Computed values

According to PBEsol, ordered Cs1.5Rb0.5LiInI6 [R3m] has a mean atomic volume of 40.0 Å^3/atom.